The La_Hf–Y_Zr pair in ordered Hf0.5Zr0.5O2 (Pc) (ferroelectric orthorhombic phase with alternating (001) planes of Hf and Zr, q = -1, S = 1/2, near-C1 symmetry) was studied in HSE06 (remark: this charge is never the stable one; the defect's images may have set the spin's place), where its total spin-up minus spin-down population of the Hf atoms equals -0.03 electrons, its total spin-up minus spin-down population of the La atoms equals 0.01 electrons, its total spin-up minus spin-down population of the O atoms equals 1.03 electrons, its total spin-up minus spin-down population of the Y atoms equals 0.00 electrons and its total spin-up minus spin-down population of the Zr atoms equals -0.01 electrons. Within HSE06, La on Hf's site next to Y on Hf's site in monoclinic HfO2 (P21/c) (charge -1, spin 1/2, about C1 symmetry) (remark: this charge is never the stable one) is found to have a total spin-up minus spin-down population of the Hf atoms of -0.02 electrons, a total spin-up minus spin-down population of the La atoms of 0.03 electrons, a total spin-up minus spin-down population of the O atoms of 0.99 electrons and a total spin-up minus spin-down population of the Y atoms of -0.01 electrons. Ti on Hf's site in HfSiO4 (I41/amd) (charge +1, spin 1/2, about C1 symmetry) was studied in PBEsol on HSE06 geometries, where its total spin-up minus spin-down population of the Hf atoms equals -0.02 electrons, its total spin-up minus spin-down population of the O atoms equals 1.03 electrons, its total spin-up minus spin-down population of the Si atoms equals -0.01 electrons and its total spin-up minus spin-down population of the Ti atoms equals -0.01 electrons.